According to SevenNet-l3i5 (machine-learned potential), Cu₂CdSiSe₄ (Pmn2₁) (+2% [010] uniaxial strain) has a wavenumber of the lowest-lying optical phonon at the Brillouin zone centre (negative if imaginary) of 39.87 1/cm.
According to MACE-MPA-0 (machine-learned potential), Ta₂Pb (I4/mmm) (-3.6% (110) biaxial strain, out-of-plane dimension fixed) has a wavenumber of the lowest-lying optical phonon at the Brillouin zone centre (negative if imaginary) of 134.6 1/cm.
According to HSE03, Ni₂CuAl (P4/mmm) has a wavenumber of the lowest-lying optical phonon at the Brillouin zone centre (negative if imaginary) of 168.2 1/cm.
According to DFT-HSE06, Pd₃Zn₂Al (Cmmm) has a wavenumber of the lowest-lying optical phonon at the Brillouin zone centre (negative if imaginary) of 43.63 1/cm.
At the PET-OMat-S (machine-learned potential) level, SrRuIrSi₂ (I4̄m2) shows a wavenumber of the lowest-lying optical phonon at the Brillouin zone centre (negative if imaginary) of 124.5 1/cm.
According to DFT-PBEsol, ZrNbRu (I4mm) (fixed TaNbRu cell) has a wavenumber of the lowest-lying optical phonon at the Brillouin zone centre (negative if imaginary) of 172.2 1/cm.
At the MACE-MPA-0 (machine-learned potential) level, Fe4HfSi3 (P4/mmm) (-2% biaxial strain in the (001) plane) shows a wavenumber of the lowest-lying optical phonon at the Brillouin zone centre (negative if imaginary) of 151.2 1/cm.
According to SevenNet-l3i5 (machine-learned potential), sodium lanthanum titanate (NaLaTi₂O₆) (R3) has a wavenumber of the lowest-lying optical phonon at the Brillouin zone centre (negative if imaginary) of 53.86 1/cm.
At the DFT-HSE06 level, BaCaAu₂Sb₂ (P3̄m1) shows a wavenumber of the lowest-lying optical phonon at the Brillouin zone centre (negative if imaginary) of 38.18 1/cm.
At the DFT-r2SCAN level, ordered Mg₀.₆Hg₀.₄Se (R3m) (fixed Cd₃Hg₂Se₅ cell) shows a wavenumber of the lowest-lying optical phonon at the Brillouin zone centre (negative if imaginary) of 19.69 1/cm.
At the DFT-r2SCAN level, In2Al2N3As (Pm) (-3% biaxial strain in the (001) plane) shows a wavenumber of the lowest-lying optical phonon at the Brillouin zone centre (negative if imaginary) of 56.80 1/cm.
According to SevenNet-0 (machine-learned potential), CaB₂S₄ (Cccm) has a wavenumber of the lowest-lying optical phonon at the Brillouin zone centre (negative if imaginary) of 68.34 1/cm.